Computed values

Crystal; Symmetry; Method; Remark; Result; measured
SrMg2Sb2(10-11) covered by BeO(11-20); -; r2SCAN+rVV10; -; "work of separation 0.340 J m⁻²; shortest film–substrate distance 2.29 Å; interfacial dipole energy -0.490 eV"; -
Fm-3m BaO(100) on P4/nmm LaSF(001); -; r2SCAN+rVV10; -; "work of separation 0.590 J m⁻²; shortest film–substrate distance 3.16 Å; interfacial dipole energy -1.21 eV"; -
Fm-3m NaF(100) on I-42m Zr3GeO8(001); -; r2SCAN+rVV10 with HSE06 band edges; -; "barrier height for holes going from the film to the substrate -1.45 eV; barrier height for electrons going from the substrate to the film 1.67 eV"; -
V2O5(001) covered by Ag3Sn(100); -; r2SCAN+rVV10 with HSE06 band edges; this method failed a lab check: a barrier's change between two metals on one substrate; "electron injection barrier 0.322 eV; hole injection barrier 2.51 eV"; -
SiO2; R-3m, rhombohedral; r2SCAN; -; "epitaxial strain on 4H-SiC(0001) at the optimal symmetry-conserving lattice match 1.2 %; MCIA on 4H-SiC(0001) (mismatch ≤ 2%) 25 Å²; epitaxial strain on 4H-SiC(0001) at the optimal symmetry-conserving simple lattice match 1.2 %; strain ε of the best simple epitaxial fit to 4H-SiC(0001) 1.2 %"; -
ZnGaTiN3; Cc; r2SCAN; -; clamped-ion permittivity ε∞ computed with the r2SCAN functional 6.60; -
GeAsSe(001) covered by BaTiF6(10-10); -; r2SCAN+rVV10; -; "work of separation 0.186 J m⁻²; shortest film–substrate distance 2.99 Å; interfacial dipole energy 0.189 eV"; -
Fm-3m AgCl(100) on F-43m ZnSe(100), fit 2; -; r2SCAN+rVV10; -; "work of separation 0.897 J m⁻²; shortest film–substrate distance 2.51 Å; interfacial dipole energy -0.584 eV"; -
ordered TiTaV3Ga0.5Al1.5C3; P-6m2, hexagonal; r2SCAN; the magnetic order is undecided; magnetization M 0.00 μ_B/atom; -
gahnite (Al2ZnO4); -; r2SCAN; -; E_f -2.91 eV/atom; formation enthalpy -493.6 kcal/mol (gahnite, 298 K)
Na2S(111)/Be2C(111) junction; -; r2SCAN+rVV10 with HSE06 band edges; -; "barrier height for holes going from the film to the substrate -2.11 eV; barrier height for electrons going from the substrate to the film -0.435 eV"; -
NaF(100)/MgV2O6(001) junction; -; r2SCAN+rVV10 with HSE06 band edges; -; "barrier height for holes going from the film to the substrate -2.00 eV; barrier height for electrons going from the substrate to the film 2.85 eV"; -